Calculated properties

PBEsol run on HfRuCoAl (F-43m), (110) surface, 8.6 Å film finished: calculated energy band gap = 0.00 eV
r2SCAN run on CuCr4AlSe8 (F-43m), I substituting for Se (next to 3 Cr and 1 Cu), 6.25% I (remark: doubtful: the moment doesn't fit the electron count, so bands are partly filled on this k-mesh) finished: net spin magnetisation per cell = 24.89 Bohr magnetons, largest atomic spin magnetic moment = 3.319 Bohr magnetons
PBEsol run on (100)-oriented TaGeSb surface (P4/nmm, no. 129), 5.6 Å slab finished: specific surface energy = 1.77 J/m2
HSE06 run on CuInS2 (Pna21), (010) surface, 3.9 Å film finished: ionisation energy = 5.91 eV [lab value: CuInS2 (I-42d): ionisation energy 5.05 eV]
PBEsol run on MnFe (R-3m) finished: mean atomic volume = 10.1 Å3/atom
HSE06 run on (010)-oriented PtPdTeSe3 surface (Pc, no. 7), 12.0 Å slab finished: density of states N(E) averaged over approximately E_F ± 0.2 eV = 0.169 states/eV per atom
SevenNet-0 (machine-learned potential) run on Ba3IrO7 (P4/mbm), (100) surface, 7.8 Å film finished: specific surface energy = 0.28 J/m2
optB86b-vdW run on (111)-oriented L12 Fe3Ni surface (Pm-3m, no. 221), 6.0 Å slab finished: work function = 5.13 eV